Simulation summary

4H-SiC (P63mc), N on C's site next to N on C's site, in its lowest form at each charge; DFT-HSE06 (remark: it may have changed its form; not checked against measurements); formation energy at +2% (001) biaxial strain relative to the unstrained crystal, q = 0: -396 meV; strain-induced shift in formation energy for the lowest-energy defect orientation, uniaxial stress along [100], +1% strain, q = 0: -81 meV